Calculated properties

K2MnCl4Br2 (I4/mmm), +2.4% uniaxial strain along [001] by r2SCAN (remark: doubtful) => hole mass (harmonic mean over directions) 1.238 m_e
orthorhombic MoSrO3, +0.75% uniaxial deformation along [001] by HSE12+SOC (remark: doubtful) => density of states within about 0.2 eV of the Fermi level 0.331 states/eV per atom
BiInRb2Cl6 (Fm-3m) by PBEsol => calculated smallest direct gap 0.635 eV
Au2Lu (P6/mmm), +3.6% uniaxial deformation along [0001] by r2SCAN => lowest optical phonon at the zone centre (negative if imaginary) 42.14 cm⁻¹
IrCsF6 (R-3m), +0.75% uniaxial deformation along [0001] by PBEsol (remark: doubtful: the average over energy may be far from the value at the Fermi level itself, and can even change the other way) => density of states within about 0.2 eV of the Fermi level 0.969 states/eV per atom
CoIrZrMg (P42/mmc) by PBEsol (remark: doubtful) => energy relative to the F-43m order 21.05 meV/atom
fcc Ar (Fm-3m) by mBEEF => calculated smallest direct gap 9.074 eV [expt.: band gap 13.85 eV (solid, exciton series limit, solidified gas, electron energy loss)]
ScPd6Si2 (P-62m) by r2SCAN+rVV10 => volume 14.7 Å³ per atom
PbZrBa2O6 (C2/m) by SevenNet-0 (machine-learned potential) => energy of formation -2.51 eV per atom
Ca2OPo (P4/nmm) by r2SCAN => mean electron mass 0.34 electron masses
Nb2Sn2PtS10 (P-3m1), external pressure of 2 GPa by r2SCAN+D3(BJ) => change in volume -4.763 %
Sn2CrO6 (P42/mnm), under uniaxial strain of -2.4% in the [110] direction, other dimensions fixed by HSE06 => net moment 0.22 μB per atom
C3H3BrN2S3 (P21/m), (001) plane strained biaxially by -1% by LDA => calculated smallest direct gap 1.539 eV
Lu6O6SeS2 (P-31m) by MACE-MPA-0 (machine-learned potential) => shear modulus (Hill average) 73.72 GPa, Young's modulus (Hill average) 184.2 GPa, elastic constant C11 233.7 GPa, elastic constant C12 90.77 GPa, elastic constant C13 66.67 GPa, elastic constant C33 195.8 GPa
Ge2H8N2 (P21/c), at 2 GPa by GW (G0W0 from HSE06) => calculated band gap 5.18 eV
Na2YAsO4 (P2/m) by PBEsol => transverse speed of sound in a polycrystal 3.571 km/s, elastic Debye temperature 503.7 K
Al8Au2PdZnY4 (Cm), under uniaxial strain of +3% in the [001] direction, other dimensions fixed by PET-OMat-S (machine-learned potential) => energy relative to the unstrained cell 7.977 meV/atom, uniaxial stress, positive in tension 4.172 GPa
AgGe2As3 (Imm2) by r2SCAN+SOC => density of states within about 0.2 eV of the Fermi level 0.124 states/eV per atom
ThOI2 (R3m) by SevenNet-l3i5+D3(BJ) (machine-learned potential) => bulk modulus 45 GPa
B6NP4As (P3m1), external pressure of 5 GPa by GFN1-xTB (tight binding) => volume 10.9 Å³ per atom
BiSc3Te5Se (P21/m) by r2SCAN => volume 30.4 Å³ per atom
SnIrBaO6 (P312) by r2SCAN => density 6.325 g/cm³, mean distance to the nearest neighbour 2.044 Å, lattice constant a 5.367 Å, lattice constant c 5.727 Å, mean distance from the Sn site to its 6 nearest neighbours 2.076 Å
InW3 (P4/mmm) by PBEsol => energy of formation 0.45 eV per atom
Zr2Ba2S5 (P4/mmm) by SevenNet-0 (machine-learned potential) (remark: without LO-TO splitting) => top optical phonon 375 cm⁻¹
Ti4BC (Imma), at 8 GPa by r2SCAN => volume 13.2 Å³ per atom
In3S4 (C2/m) by HSE06 => calculated band gap 0.00 eV
NiPtAg4Cu10 (Pm), -3% uniaxial strain along [001] by HSE06 => density of states within about 0.4 eV of the Fermi level 0.269 states/eV per atom
Ce2NOCl (P3m1) by PBEsol+SOC => density of states within about 0.2 eV of the Fermi level 2.187 states/eV per atom, largest spin moment on one atom 0.869 μB, largest orbital moment on one atom, in size 0.611 μB
Si5GeC4 (Imm2), -2% uniaxial strain along [100] by PBEsol => density of states within about 0.2 eV of the Fermi level 0.096 states/eV per atom, energy relative to the unstrained cell 4.456 meV/atom, uniaxial stress, positive in tension -6.514 GPa
NbTi3Li2O8 (P4332) by PET-OMat-S (machine-learned potential) => shear modulus (Hill average) 41.06 GPa, Young's modulus (Hill average) 110.0 GPa, elastic constant C11 150.8 GPa, elastic constant C12 96.38 GPa, elastic constant C44 54.13 GPa, Poisson's ratio (Hill average) 0.340
CuMnYP2 (I-4m2) by MS1 (remark: not the ground state) => density of states within about 0.2 eV of the Fermi level 0.346 states/eV per atom, spin polarisation near the Fermi level -23.62 %, largest spin moment on one atom 1.913 μB
AgV2O6 (P-1) by TM => calculated band gap 0.35 eV